Formula & Symmetry & System & Method & Result \\
\hline
Li6Cd5SnSb4 & I-4 & - & r²SCAN+rVV10 & formation enthalpy -0.37 eV per atom \\
Ir3InB & Pm-3m & (111) surface & r²SCAN & workfunction 5.29 eV \\
cubic Co20Si3B6 & No. 225 & - & r²SCAN & incompressibility 242 GPa \\
Pt2GeP2S & Pca21 & - & HSE06 & formation enthalpy -0.75 eV per atom \\
KBa3Hf2Nb2O12 & P-4m2 & - & r²SCAN+rVV10 & modulus of rigidity (G) 108 GPa; modulus of elasticity in tension 272 GPa \\
orthorhombic Zr2B3 & No. 63 & - & r²SCAN & formation enthalpy -0.93 eV per atom \\
orthorhombic CdIn3AsSe4 & No. 20 & - & r²SCAN+rVV10 & incompressibility 37 GPa \\
orthorhombic Ba2LaGaTe3Se2 & No. 46 & - & a learned potential, harmonic, on a structure that the potential relaxed and DFT didn't & MLIP-predicted lowest ω_opt(Γ) (< 0 if imaginary) 38 cm-1; highest Γ-point phonon frequency without LO-TO splitting (machine-learning potential) 255 cm-1; lowest cell-doubling zone-boundary phonon frequency (MLIP, imaginary modes shown as negative) 25 cm-1; largest imaginary phonon frequency from a machine-learning potential (given as negative, 0 if none) 0 cm-1; upper limit of the phonon spectrum predicted by an ML potential 272 cm-1; mean phonon frequency ⟨ω⟩ (MLIP) 105 cm-1 \\